Simulation summary

amorphous Al0.8Si0.2O0.97N0.42 on 4H-SiC by DFT (r2SCAN) (remark: a learned potential made the glass) → insulator density 2.935 g/cm³, insulator's optical permittivity 3.067
amorphous Al0.7Si0.3O1.65 on Si by DFT (r2SCAN) (remark: a learned potential made the glass; this method failed its lab check) → insulator density 2.523 g/cm³, insulator's optical permittivity 2.377
interface between amorphous Ti₀.₇Ca₀.₃O₁.₇ and 4H-SiC by DFT (r2SCAN) (remark: a learned potential made the glass) → insulator density 3.287 g/cm³, insulator's optical permittivity 4.144
interface between amorphous Ca₀.₈Hf₀.₂O₁.₂ and SiGe₃ by DFT (r2SCAN) (remark: a learned potential made the glass; this method failed its lab check) → insulator density 4.289 g/cm³, insulator's optical permittivity 3.365